DFT results

LAK on r2SCAN geometries gives an In atom (bonded to 5 O; 2.58 Å from the defect) at interstitial H (charge +1; as a hydroxyl; nearest metals In at 2.6 Å, In at 2.6 Å, In at 2.7 Å, Ga at 2.8 Å and Ga at 2.8 Å) in low-density a-InGaZnO4 model with ρ = 5.53 g·cm⁻³ (remark: such values missed their lab check, which had only other elements; a learned potential made the glass; includes a lasting rearrangement of the glass) a ¹¹⁵In quadrupole coupling C_Q (eQV_zz/h) of 318 MHz.

HSE06 on r2SCAN geometries predicts that an In atom (bonded to 6 O; 2.60 Å from the defect) at interstitial H (charge +1; as a hydroxyl; nearest metals In at 2.6 Å, Zn at 2.6 Å, In at 2.7 Å, In at 2.8 Å and Ga at 3.2 Å) in amorphous In-Ga-Zn oxide (In:Ga:Zn = 4:1:1) (remark: such values missed their lab check, which had only other elements; a learned potential made the glass) has a ¹¹⁵In quadrupole coupling C_Q (eQV_zz/h) of -143 MHz.

r2SCAN predicts that an In atom (with a share of the trapped electrons; neighbours O at 2.07, 2.13 and 2.13 Å; H at 2.34 Å; nearest metal In at 2.97 Å; 1.66 Å from the defect) at an O vacancy holding one H (charge -1; as H on metal; the missing O was bonded to 3 In and 1 Zn; nearest metals In at 1.7 Å, In at 2.0 Å, In at 2.3 Å, In at 3.5 Å and In at 3.9 Å) in amorphous In-Ga-Zn-O (In:Ga:Zn = 10:1:1) (remark: such values missed their lab check, which had only other elements; a learned potential made the glass; it may ionize in a larger cell; metals trap two of the electrons, and in HSE06 such forms are almost never as stable as charge +1; the sign means little, as η is near 1) has a ¹¹⁵In quadrupole coupling C_Q (eQV_zz/h) of 214 MHz and an asymmetry parameter of the nuclear quadrupole interaction of 0.86.

HSE06 on r2SCAN geometries predicts that an In atom (bonded to 6 O; 3.26 Å from the defect) at interstitial H (charge -1; as H on metal; nearest metals In at 1.9 Å, In at 2.0 Å, In at 2.8 Å, In at 2.8 Å and In at 3.3 Å) in amorphous form of In2O3 (remark: such values missed their lab check, which had only other elements; a learned potential made the glass; usually not the lowest form at this charge) has a ¹¹⁵In quadrupole coupling C_Q (eQV_zz/h) of 153 MHz.

r2SCAN with semicore states predicts that an In atom (bonded to 5 O at 2.06 to 2.24 Å) in amorphous In-Ga-Zn-O (In:Ga:Zn = 3:1:2) (quenched structure 3, no defects) (remark: such values missed their lab check, which had only other elements; a learned potential made the glass) has a ¹¹⁵In quadrupole coupling C_Q (eQV_zz/h) of 297 MHz.

r2SCAN with semicore states gives an In atom (bonded to 6 O at 2.09 to 2.21 Å) in amorphous indium gallium oxide with an atomic In:Ga ratio of 3:1 (quenched structure 1, no defects) (remark: such values missed their lab check, which had only other elements; a learned potential made the glass) a ¹¹⁵In quadrupole coupling C_Q (eQV_zz/h) of 159 MHz.

HSE06 on r2SCAN geometries gives an In atom (bonded to 6 O; 3.70 Å from the defect) at an O vacancy holding one H (charge +1; as H on metal; the missing O was bonded to 2 In and 1 Zn; nearest metals In at 1.9 Å, Zn at 2.3 Å, In at 2.6 Å, Ga at 2.9 Å and Ga at 3.3 Å) in amorphous In-Ga-Zn oxide (In:Ga:Zn = 3:2:1) (remark: such values missed their lab check, which had only other elements; a learned potential made the glass; includes a lasting rearrangement of the glass; the sign means little, as η is near 1) a ¹¹⁵In quadrupole coupling C_Q (eQV_zz/h) of -166 MHz.

r2SCAN gives an In atom (bonded to 4 O at 2.02 to 2.18 Å) in amorphous In-Ga-Zn-O (In:Ga:Zn = 5:1:3) (quenched structure 3, no defects) (remark: such values missed their lab check, which had only other elements; a learned potential made the glass) a ¹¹⁵In quadrupole coupling C_Q (eQV_zz/h) of -285 MHz and an asymmetry parameter of the nuclear quadrupole interaction of 0.68.

HSE06 on r2SCAN geometries predicts that an In atom (bonded to 6 O at 2.07 to 2.45 Å) in amorphous In-Ga-Zn-O (In:Ga:Zn = 2:1:1) (quenched structure 6, no defects) (remark: such values missed their lab check, which had only other elements; a learned potential made the glass; the sign means little, as η is near 1) has a ¹¹⁵In quadrupole coupling C_Q (eQV_zz/h) of 216 MHz.